[r2SCAN+rVV10] pristine Cu(111), reaction [C4H9S]* + HfCp2Me2 → Me* + [C4H9S]Hf(C5H5)2Me (HfCp2Me2 = bis(cyclopentadienyl)dimethylhafnium) at a full inhibitor layer of butanethiol (bound by BuSH → C4H9S* + ½ H2; 6.1 per nm²), less one molecule per cell,, lateral cell area: 1.48 nm² (remark: not checked against measurements; a structure isn't fully relaxed; from a constrained structure, not a true saddle): transition-state energy relative to the separated reactants = 3.14 eV, energy barrier with respect to the adsorbed state = 3.77 eV